DFT results

WC run on KBa2TlI6 (space group R3), Cs substituting for Ba (site 1 of 2), 1 in 8 (remark: doubtful: it includes the strain energy of another functional's geometry) finished: substitutional energy = 2.72 eV